Simulation summary

Formula, Space group, Theory, Result
sodium niobium oxide (NaNbO3), "R3c, No. 161", DFT-r2SCAN, hydrostatic piezoelectric coefficient 13.9 pC/N; least principal strain coefficient in a field along the polar axis -0.9 pC/N; largest piezoelectric shear coefficient 174.2 pC/N; largest coupling of a shear thickness vibration 65.3 %
orthorhombic lithium indium sulfide, -, DFT-r2SCAN, hydrostatic piezoelectric coefficient 0.4 pC/N; least principal strain coefficient in a field along the polar axis -5.3 pC/N; largest piezoelectric shear coefficient 11.9 pC/N; largest coupling of a shear thickness vibration 4.2 %
Ca3Ga3TaSi2O14, P321, DFT-r2SCAN, hydrostatic piezoelectric coefficient 0.0 pC/N; largest piezoelectric shear coefficient 38.3 pC/N; largest coupling of a shear thickness vibration 6.0 %
H3 Li1 Mg1, "Pna21, No. 33", DFT-r2SCAN, hydrostatic piezoelectric coefficient 6.9 pC/N; least principal strain coefficient in a field along the polar axis -0.2 pC/N; largest piezoelectric shear coefficient 5.7 pC/N; largest coupling of a shear thickness vibration 0.9 %
KIO3, Pna21, DFT-r2SCAN, hydrostatic piezoelectric coefficient 25.3 pC/N; least principal strain coefficient in a field along the polar axis -13.5 pC/N; largest piezoelectric shear coefficient 30.9 pC/N; largest coupling of a shear thickness vibration 7.8 %
F1 I2 K1 O5, "Cm, No. 8", r2SCAN+rVV10, hydrostatic piezoelectric coefficient 37.0 pC/N; largest piezoelectric shear coefficient 91.1 pC/N; largest coupling of a shear thickness vibration 39.9 %
ordered Na0.2Li0.8I, "Cmc21, No. 36", r2SCAN+rVV10, hydrostatic piezoelectric coefficient 6.4 pC/N; least principal strain coefficient in a field along the polar axis -17.9 pC/N; largest piezoelectric shear coefficient 48.8 pC/N; largest coupling of a shear thickness vibration 20.0 %
I4 Li2 Mg1, "I-42m, No. 121", r2SCAN+rVV10, hydrostatic piezoelectric coefficient 0.0 pC/N; largest piezoelectric shear coefficient 19.5 pC/N; largest coupling of a shear thickness vibration 4.7 %
lithium calcium germanate (Li2CaGeO4), "Pmn21, No. 31", DFT-r2SCAN, hydrostatic piezoelectric coefficient 2.4 pC/N; least principal strain coefficient in a field along the polar axis -10.1 pC/N; largest piezoelectric shear coefficient 35.3 pC/N; largest coupling of a shear thickness vibration 18.2 %
lead hafnium oxide (PbHfO3), "R3m, No. 160", DFT-r2SCAN, hydrostatic piezoelectric coefficient 9.5 pC/N; least principal strain coefficient in a field along the polar axis 2.2 pC/N; largest piezoelectric shear coefficient 56.7 pC/N; largest coupling of a shear thickness vibration 27.9 %
zinc-blende lithium fluoride, -, DFT-r2SCAN, hydrostatic piezoelectric coefficient 0.0 pC/N; largest piezoelectric shear coefficient 13.9 pC/N; largest coupling of a shear thickness vibration 16.2 %
lithium tetrabromozincate (Li2ZnBr4), "Pmn21, No. 31", r2SCAN+rVV10, hydrostatic piezoelectric coefficient 1.5 pC/N; least principal strain coefficient in a field along the polar axis -10.2 pC/N; largest piezoelectric shear coefficient 20.0 pC/N; largest coupling of a shear thickness vibration 6.7 %
Bi1 La1 Nb2 O8, "P2, No. 3", DFT-r2SCAN, hydrostatic piezoelectric coefficient 3.0 pC/N; least principal strain coefficient in a field along the polar axis -3.2 pC/N; largest piezoelectric shear coefficient 58.8 pC/N; largest coupling of a shear thickness vibration 10.2 %
Bi1 O8 Sb2 Y1, "C2, No. 5", DFT-r2SCAN, hydrostatic piezoelectric coefficient 2.0 pC/N; least principal strain coefficient in a field along the polar axis -1.4 pC/N; largest piezoelectric shear coefficient 9.3 pC/N; largest coupling of a shear thickness vibration 2.9 %
LN-type zinc metatitanate, -, DFT-r2SCAN, hydrostatic piezoelectric coefficient 8.8 pC/N; least principal strain coefficient in a field along the polar axis -1.1 pC/N; largest piezoelectric shear coefficient 38.4 pC/N; largest coupling of a shear thickness vibration 18.6 %
Ba4OCl6, P63mc, r2SCAN+rVV10, hydrostatic piezoelectric coefficient 4.6 pC/N; least principal strain coefficient in a field along the polar axis -4.7 pC/N; largest piezoelectric shear coefficient 15.2 pC/N; largest coupling of a shear thickness vibration 3.8 %
Al1 Cl5 Li2, "P21, No. 4", r2SCAN+rVV10, hydrostatic piezoelectric coefficient 4.3 pC/N; least principal strain coefficient in a field along the polar axis -9.4 pC/N; largest piezoelectric shear coefficient 21.9 pC/N; largest coupling of a shear thickness vibration 7.7 %
LiTaO2, R3m, DFT-r2SCAN, hydrostatic piezoelectric coefficient 0.7 pC/N; least principal strain coefficient in a field along the polar axis -0.3 pC/N; largest piezoelectric shear coefficient 30.2 pC/N; largest coupling of a shear thickness vibration 14.9 %
lithium orthothiophosphate (Li3PS4), "Cm, No. 8", DFT-r2SCAN, hydrostatic piezoelectric coefficient 10.0 pC/N; largest piezoelectric shear coefficient 30.7 pC/N; largest coupling of a shear thickness vibration 8.9 %
aluminium tantalate (AlTaO4), "I41md, No. 109", DFT-r2SCAN, hydrostatic piezoelectric coefficient 1.2 pC/N; least principal strain coefficient in a field along the polar axis -0.6 pC/N; largest piezoelectric shear coefficient 4.6 pC/N; largest coupling of a shear thickness vibration 0.9 %
Ca3Mg3Te2O12, R3, DFT-r2SCAN, hydrostatic piezoelectric coefficient 9.5 pC/N; least principal strain coefficient in a field along the polar axis -1.8 pC/N; largest piezoelectric shear coefficient 11.4 pC/N; largest coupling of a shear thickness vibration 7.6 %
Ca2 H5 Ir1, "I4mm, No. 107", DFT-r2SCAN, hydrostatic piezoelectric coefficient 1.1 pC/N; least principal strain coefficient in a field along the polar axis -0.6 pC/N; largest piezoelectric shear coefficient 2.6 pC/N; largest coupling of a shear thickness vibration 0.2 %
Cl4 Cu2 Zn1, "I-42m, No. 121", r2SCAN+rVV10, hydrostatic piezoelectric coefficient 0.0 pC/N; largest piezoelectric shear coefficient 29.0 pC/N; largest coupling of a shear thickness vibration 12.0 %
KNaNb2O6, R3, r2SCAN+rVV10, hydrostatic piezoelectric coefficient 17.6 pC/N; least principal strain coefficient in a field along the polar axis 2.4 pC/N; largest piezoelectric shear coefficient 326.7 pC/N; largest coupling of a shear thickness vibration 79.7 %